Calculations on the (110) surface of zinc-blende SiGe (space group F-43m) (3.9 Å film, hydrogen-capped) with LDA (remark: doubtful: it includes the strain energy of another functional's geometry) yield a surface energy relative to the bulk and H2 molecules of 0.065 J/m².

Calculations on the (11-20) surface plane of hexagonal-diamond Ge (space group P63/mmc) (hydrogen-terminated film, 4.0 Å thick) with GGA-PBEsol yield a surface energy relative to the bulk and H2 molecules of 0.347 J/m².

With GGA-PBEsol, we obtain for the (001) surface of diamond cubic Si (space group Fd-3m) (21.8 Å film, hydrogen-capped) a surface energy relative to the bulk and H2 molecules of 0.495 J/m².

With PBE+D3, we obtain for the (110) surface plane of 3C-SiC (hydrogen-terminated film, 6.2 Å thick) (remark: doubtful: it includes the strain energy of another functional's geometry) a surface energy relative to the bulk and H2 molecules of 0.066 J/m².